formula  system  method  result
IrSi(011) surface reaction cyclo[C(CHCH2)CHCHCHCH]* → cyclo[C(CHCH2)CCHCHCH]* + H* (silicon termination, unit cell with b < a < c)  -  rev-vdW-DF2  C-H distance in the transition state (breaking bond) 1.64 Å; magnitude of the transition state's imaginary frequency (rigid slab) 848 cm-1; net Bader charge on the adsorbate in the transition state -1.14 e; zero-point correction to the forward barrier -0.15 eV
reaction Ru(PhEt)(chd)* → Ru(cyclo[C(CHCH3)CHCHCHCHCH])(chd)* + H* on Ru(0001) precovered with 7.5 O per nm²  1.59 nm² cell, PhEt: ethylbenzene, chd: 1,3-cyclohexadiene  rev-vdW-DF2  C-H distance in the transition state (breaking bond) 1.49 Å; magnitude of the transition state's imaginary frequency (rigid slab) 851 cm-1; net Bader charge on the adsorbate in the transition state 0.14 e; zero-point correction to the forward barrier -0.11 eV
CH2C* + O* → CHC* + OH* on Co(0001)  -  rev-vdW-DF2  C-H distance in the transition state (breaking bond) 1.43 Å; H-O distance in the transition state (forming bond) 1.29 Å; magnitude of the transition state's imaginary frequency (rigid slab) 1570 cm-1; net Bader charge on the adsorbate in the transition state -1.48 e; zero-point correction to the forward barrier -0.18 eV
CH3CHCHC(CH3)O(ads) → CH3CCHC(CH3)O(ads) + H(ads) on Al3Sc(111) with mixed Al/Sc termination  -  rev-vdW-DF2  C-H distance in the transition state (breaking bond) 1.72 Å; magnitude of the transition state's imaginary frequency (rigid slab) 1015 cm-1; net Bader charge on the adsorbate in the transition state -2.20 e; zero-point correction to the forward barrier -0.19 eV
CH3C(C)CH3(ads) → CH3C(C)CH2(ads) + H(ads) on Al-terminated Al3Ti(110)  -  rev-vdW-DF2  C-H distance in the transition state (breaking bond) 1.77 Å; magnitude of the transition state's imaginary frequency (rigid slab) 733 cm-1; net Bader charge on the adsorbate in the transition state -2.10 e; zero-point correction to the forward barrier -0.20 eV
elementary step acac* → CH3C(O)CHC(CH2)O* + H* on the (211) surface of rhodium  acac: acetylacetonate  rev-vdW-DF2  C-H distance in the transition state (breaking bond) 1.45 Å; magnitude of the transition state's imaginary frequency (rigid slab) 862 cm-1; net Bader charge on the adsorbate in the transition state -0.61 e; zero-point correction to the forward barrier -0.15 eV
CHCHCHCHCC(ad) → CCHCHCHCC(ad) + H(ad) on β-Mo2N(001) (Mo/N-terminated)  -  rev-vdW-DF2  C-H distance in the transition state (breaking bond) 1.40 Å; magnitude of the transition state's imaginary frequency (rigid slab) 599 cm-1; net Bader charge on the adsorbate in the transition state -2.00 e; zero-point correction to the forward barrier -0.17 eV
reaction (EtCp)* → cyclo[C(CHCH3)CHCHCHCH]* + H* on Si-terminated NiSi2(111)  -  rev-vdW-DF2  C-H distance in the transition state (breaking bond) 1.56 Å; magnitude of the transition state's imaginary frequency (rigid slab) 638 cm-1; net Bader charge on the adsorbate in the transition state -1.07 e; zero-point correction to the forward barrier -0.17 eV
H-loss step C2H4* → CH2CH* + H* on the ScSi(010) slab (Sc/Si-terminated, bulk cell edges c < a < b)  -  rev-vdW-DF2  C-H distance in the transition state (breaking bond) 1.87 Å; magnitude of the transition state's imaginary frequency (rigid slab) 718 cm-1; net Bader charge on the adsorbate in the transition state -1.19 e; zero-point correction to the forward barrier -0.15 eV
the reaction Co(tmeda)Cl2* → Co(CH3N(CH2)CH2CH2N(CH3)CH3)Cl2* + H* on Al/Co-terminated CoAl(110)  tmeda: tetramethylethylenediamine  rev-vdW-DF2  C-H distance in the transition state (breaking bond) 1.49 Å; magnitude of the transition state's imaginary frequency (rigid slab) 954 cm-1; net Bader charge on the adsorbate in the transition state -0.68 e; zero-point correction to the forward barrier -0.12 eV
the reaction CHCHCHCH(C)O* + O* → CHCCHCH(C)O* + OH* on Mo(111)  -  rev-vdW-DF2  C-H distance in the transition state (breaking bond) 1.50 Å; H-O distance in the transition state (forming bond) 1.25 Å; magnitude of the transition state's imaginary frequency (rigid slab) 1542 cm-1; net Bader charge on the adsorbate in the transition state -3.52 e; zero-point correction to the forward barrier -0.17 eV
the reaction RhCp(CO)2* → Rh(cyclo[CCHCHCHCH])(CO)2* + H* on Al/Rh-terminated RhAl(110)  -  rev-vdW-DF2  C-H distance in the transition state (breaking bond) 1.57 Å; magnitude of the transition state's imaginary frequency (rigid slab) 795 cm-1; net Bader charge on the adsorbate in the transition state -0.86 e; zero-point correction to the forward barrier -0.18 eV